DFT results

- AgBr6K2Ni (10-10) surface (No. 148), thickness t = 6.3 Å: r2SCAN electron affinity (EA) 6.07 eV
- Heusler AlPd2Ti (110) surface, thickness t = 10.9 Å: HISS work function Φ 4.22 eV
- GeSc2Te4 (No. 119): HSEsol theoretical energy gap 0.81 eV
- copper metasilicate (CuSiO3) (No. 51), Nb atom occupying a Si lattice site, doped with 25% niobium: r2SCAN+rVV10 (remark: not the ground state) total spin magnetic moment of the cell 3 μ_B, maximum site-projected spin moment 0.560 μ_B
- scheelite-type barium tungstate, Pb atom occupying a W lattice site, doped with 25% lead: DSH (remark: doubtful) theoretical maximum bandgap in the neighbourhood of the Fermi energy 4.074 eV
- As2Co2Zr (100) surface (No. 129), thickness t = 7.9 Å: r2SCAN density of states within about 0.2 eV of the Fermi energy 0.519 states/eV per atom, electron spin polarization in an energy window around EF -24.78 %, maximum site-projected spin moment 1.169 μ_B
- Rh3AuZn4 (Pmmm), Al substituting for Zn (next to 4 Au and 4 Rh), 1 in 16: WC (remark: doubtful: it includes the strain energy of another functional's geometry) substitutional energy -1.10 eV
- CoH6K2Mg (No. 147), neutral interstitial Li, 30-atom host supercell, chemical potentials taken from the elemental phases: r2SCAN+rVV10 ΔEf 0.86 eV
- CaRhZn (No. 12), Cd atom occupying a Zn lattice site, substitution level 1/12: r2SCAN+D3(BJ) density of states within about 0.4 eV of the Fermi energy 0.527 states/eV per atom
- orthorhombic PtSi (Pnma), (110) surface, 4.5 Å film: r2SCAN theoretical energy gap 0.00 eV [measured: bulk PtSi (B31, Pnma): band gap = 0 eV (a metal, no gap)]
- K2PdS2 (Immm), (100) surface, 10.8 Å film: SCAN+rVV10 VBM depth below vacuum 2.97 eV
- B2CrMg2Rh5 (No. 127): WC (remark: not the ground state) density of states within about 0.4 eV of the Fermi energy 0.520 states/eV per atom, electron spin polarization in an energy window around EF 45.44 %, maximum site-projected spin moment 2.169 μ_B
- NiRh4 (No. 87), neutral Ni on the Rh site, 30 atoms/cell: PBEsol density of states within about 0.4 eV of the Fermi energy 1.547 states/eV per atom
- CoNiAs (F-43m), (110) surface, 7.6 Å film: LDA density of states within about 0.2 eV of the Fermi energy 0.888 states/eV per atom
- Hf2S2Se4Ta (No. 156), neutral vacant Ta site, 36 atoms/cell: rVV10 density of states within about 0.4 eV of the Fermi energy 0.227 states/eV per atom
- CaNNiP (100) surface (No. 129), thickness t = 9.0 Å: r2SCAN work function Φ 3.30 eV
- BaZn3Ga (I4mm): LDA density of states within about 0.2 eV of the Fermi energy 0.608 states/eV per atom
- Ag2CuO4P (No. 1): TM theoretical maximum bandgap in the neighbourhood of the Fermi energy 0.445 eV, theoretical energy separation between the highest filled and lowest empty states 0.445 eV
- Cr3V2W (100) surface (No. 65), thickness t = 4.1 Å: r2SCAN average nearest-neighbour interatomic distance 2.371 Å, separation of the film's two opposite outermost atomic planes 2.286 Å, closest atom–atom distance 2.313 Å
- AsBi2Zr6 (No. 157): PBEsol density of states within about 0.4 eV of the Fermi energy 0.845 states/eV per atom
- D019 Fe3Ge (P63/mmc), Mn substituting for Ge, 1 in 6: PBEsol+DMFT long-time d-shell moment in the paramagnet (maximum over sites) 1.301 μ_B, maximum instantaneous local moment of a d shell 2.405 μ_B
- GaInSb2 (No. 26), Sn atom occupying an In lattice site, substitution level 1/8: PET-OMat-S (machine-learned potential) substitutional energy 0.39 eV
- Al8Mo3W3 (No. 38): r2SCAN atomic volume 15.2 Å^3/atom
- triclinic CaGe2O5, Si atom occupying an O lattice site (site 1 of 5), substitution level 1/20: HSE06 a-axis lattice constant 5.489 Å, cell length b 6.009 Å, c-axis length 6.897 Å, ⟨d⟩ from the doped site to its 2 NNs 2.004 Å, volume change per atom 5.824 %
- TiV3 (001) surface (No. 129), thickness t = 12.5 Å: PBEsol density of states within about 0.2 eV of the Fermi energy 1.612 states/eV per atom
- MnRh3Sc2 (No. 164): PET-OMat-S (machine-learned potential) Voigt–Reuss–Hill shear modulus 63.91 GPa, E_VRH 165.6 GPa, C11 221.6 GPa, C12 92.04 GPa, C13 88.96 GPa, C33 228.9 GPa
- B2CsO6Ta (No. 31), Re atom occupying a Ta lattice site, substitution level 1/4: r2SCAN total spin magnetic moment of the cell 2 μ_B
- Al2As3Ga (100) surface (No. 36), thickness t = 12.0 Å: r2SCAN electron affinity (EA) 3.84 eV
- BFe6Si2 (No. 157): PBEsol+DMFT long-time d-shell moment in the paramagnet (maximum over sites) 1.543 μ_B, maximum instantaneous local moment of a d shell 2.146 μ_B
- Co5VZn2 (No. 139), neutral vacant Zn site, 32-atom host supercell, chemical potentials taken from the elemental phases: r2SCAN (remark: doubtful) ΔEf -1.38 eV
- SbScSr (No. 129): PBEsol C33 64.18 GPa, C44 25.67 GPa, VRH Poisson's ratio 0.240, speed of sound (longitudinal, polycrystalline) 4.027 km/s, aggregate shear-wave velocity VS 2.355 km/s, θD from the mean sound velocity 252.7 K
- Al5Co2Ni2Rh (101) surface (No. 123), thickness t = 11.2 Å: PBEsol average nearest-neighbour interatomic distance 2.431 Å, separation of the film's two opposite outermost atomic planes 10.59 Å, closest atom–atom distance 2.356 Å